Calculated properties

crystal & space group & functional & remark & formation energy referenced to the C2/m phases of Sc3Au2Zn4 and Sc3Au2Al4 [meV/atom] \\
\hline
monoclinic Sc3Au2Al2Zn2 & No. 8 & r2SCAN & doubtful: the cell and its end members may not have kept one structure & -7.871 \\
monoclinic Sc3Au2AlZn3 & No. 8 & r2SCAN-L & doubtful: it includes the strain energy of another functional's geometry & -6.657 \\
Sc3Au2Al3Zn & Cm & HSE06 & doubtful: it includes the strain energy of another functional's geometry & -11.23 \\